Calculated properties

According to r2SCAN, ZrRhP (Pnma) has a D_calc of 8.15 g/cc, a cohesion energy of 6.23 eV/atom and an electronic density of states at the Fermi level N(EF) of 0.077 per eV per atom.